* beryllium selenide (BeSe) [F$\bar{4}$3m, No. 216], shifted (110) antiphase boundary, with a lateral rigid-body shift off the ideal structure, periodically repeated every 30 Å: HSE06 on r2SCAN geometries (remark: not checked against measurements) computed BGN 0.084 eV, valence band maximum relative to that of the perfect crystal 0.078 eV, conduction-band-edge shift with respect to the defect-free crystal, ΔE$_{CBM}$ -0.006 eV, computed reference band gap, defect-free bulk 3.487 eV
* GaN [F-43m], coherent twin boundary on (111), a rotation twin, repeated every 34 Å: TASK on r2SCAN geometries (remark: not checked against measurements; a shift away from the gap comes only from the repetition) computed BGN -0.006 eV, valence band maximum relative to that of the perfect crystal 0.008 eV, conduction-band-edge shift with respect to the defect-free crystal, ΔE$_{CBM}$ 0.014 eV
* Ge [Fd$\bar{3}$m, No. 227], ISF lying in the (111) plane, spacing between periodic images d = 46 Å: r2SCAN meta-GGA (remark: not checked against measurements) computed BGN 0.058 eV, valence band maximum relative to that of the perfect crystal 0.043 eV, conduction-band-edge shift with respect to the defect-free crystal, ΔE$_{CBM}$ -0.015 eV
* SiC [P6$_3$mc, No. 186], (0001) double Shockley stacking fault (6,2), 4H polytype, Zhdanov notation read towards the Si face, 2% biaxial tensile strain in-plane, fault spacing 50 Å: HSE06 on r2SCAN geometries (remark: not checked against measurements) computed BGN 0.678 eV, valence band maximum relative to that of the perfect crystal 0.013 eV, conduction-band-edge shift with respect to the defect-free crystal, ΔE$_{CBM}$ -0.665 eV, computed reference band gap, defect-free bulk 3.056 eV
* zinc sulfide (ZnS) [P6$_3$mc, No. 186], extrinsic SF on (0001), spacing between periodic images d = 53 Å: TASK on r2SCAN geometries (remark: not checked against measurements) computed BGN 0.032 eV, valence band maximum relative to that of the perfect crystal 0.001 eV, conduction-band-edge shift with respect to the defect-free crystal, ΔE$_{CBM}$ -0.031 eV
* Si [P63/mmc], inclusion of four cubically stacked layers on (0001), both faces together, repeated every 57 Å: TASK on r2SCAN geometries (remark: not checked against measurements; a shift away from the gap comes only from the repetition) computed BGN -0.028 eV, valence band maximum relative to that of the perfect crystal -0.024 eV, conduction-band-edge shift with respect to the defect-free crystal, ΔE$_{CBM}$ 0.003 eV
* cadmium sulfide (CdS) [F$\bar{4}$3m, No. 216], shifted (110) antiphase boundary, with a lateral rigid-body shift off the ideal structure, periodically repeated every 30 Å: r2SCAN meta-GGA (remark: not checked against measurements; a shift away from the gap comes only from the repetition) computed BGN 0.058 eV, valence band maximum relative to that of the perfect crystal 0.105 eV, conduction-band-edge shift with respect to the defect-free crystal, ΔE$_{CBM}$ 0.047 eV
* BN [F$\bar{4}$3m, No. 216], coherent twin boundary with (111) as the twin plane, twinned by rotation, not reflection, both in-plane axes shortened by 2%, boundary recurring every 36 Å: TASK on r2SCAN geometries (remark: not checked against measurements; a shift away from the gap comes only from the repetition) computed BGN -0.050 eV, valence band maximum relative to that of the perfect crystal 0.014 eV, conduction-band-edge shift with respect to the defect-free crystal, ΔE$_{CBM}$ 0.064 eV
* zinc selenide (ZnSe) [F$\bar{4}$3m, No. 216], four-layer hexagonal inclusion on (111), interface pair recurring every 52 Å: r2SCAN meta-GGA (remark: not checked against measurements; a shift away from the gap comes only from the repetition) computed BGN -0.005 eV, valence band maximum relative to that of the perfect crystal 0.010 eV, conduction-band-edge shift with respect to the defect-free crystal, ΔE$_{CBM}$ 0.016 eV
* aluminum arsenide (AlAs) [F$\bar{4}$3m, No. 216], (111) nanotwin three interplanar spacings thick, interface pair recurring every 59 Å: r2SCAN meta-GGA (remark: not checked against measurements; a shift away from the gap comes only from the repetition) computed BGN -0.013 eV, valence band maximum relative to that of the perfect crystal 0.018 eV, conduction-band-edge shift with respect to the defect-free crystal, ΔE$_{CBM}$ 0.031 eV
* indium nitride (InN) [P6$_3$mc, No. 186], IDB* configuration of the (10$\bar{1}$0) inversion domain boundary, 3% compressive strain normal to the plane, including the work done against the constant normal stress, periodic repeat of 30 Å: TASK on r2SCAN geometries (remark: not checked against measurements; a shift away from the gap comes only from the repetition) computed BGN -0.018 eV, valence band maximum relative to that of the perfect crystal 0.005 eV, conduction-band-edge shift with respect to the defect-free crystal, ΔE$_{CBM}$ 0.022 eV
* indium arsenide (InAs) [F$\bar{4}$3m, No. 216], coherent twin boundary with (111) as the twin plane, twinned by rotation, not reflection, both in-plane axes shortened by 2%, boundary recurring every 36 Å: HSE06 on r2SCAN geometries (remark: not checked against measurements; a shift away from the gap comes only from the repetition) computed BGN -0.003 eV, valence band maximum relative to that of the perfect crystal 0.005 eV, conduction-band-edge shift with respect to the defect-free crystal, ΔE$_{CBM}$ 0.008 eV
* indium phosphide (InP) [F$\bar{4}$3m, No. 216], coherent twin boundary with (111) as the twin plane, ortho-twin, one boundary per 34 Å: HSE06 on r2SCAN geometries (remark: not checked against measurements; a shift away from the gap comes only from the repetition) computed BGN -0.006 eV, valence band maximum relative to that of the perfect crystal 0.004 eV, conduction-band-edge shift with respect to the defect-free crystal, ΔE$_{CBM}$ 0.010 eV
* ZnTe [F-43m], twin lamella three spacings thick on (111), both faces together, repeated every 53 Å: TASK on r2SCAN geometries (remark: not checked against measurements; a shift away from the gap comes only from the repetition) computed BGN -0.002 eV, valence band maximum relative to that of the perfect crystal 0.006 eV, conduction-band-edge shift with respect to the defect-free crystal, ΔE$_{CBM}$ 0.009 eV
* gallium arsenide (GaAs) [F$\bar{4}$3m, No. 216], ISF lying in the (111) plane, 2% biaxial compressive strain in the plane, periodic repeat of 46 Å: HSE06 on r2SCAN geometries (remark: not checked against measurements; a shift away from the gap comes only from the repetition) computed BGN 0.016 eV, valence band maximum relative to that of the perfect crystal 0.024 eV, conduction-band-edge shift with respect to the defect-free crystal, ΔE$_{CBM}$ 0.008 eV
* aluminum nitride (AlN) [P6$_3$mc, No. 186], extrinsic SF on (0001), spacing between periodic images d = 52 Å: r2SCAN meta-GGA (remark: not checked against measurements) computed BGN 0.795 eV, valence band maximum relative to that of the perfect crystal 0.121 eV, conduction-band-edge shift with respect to the defect-free crystal, ΔE$_{CBM}$ -0.674 eV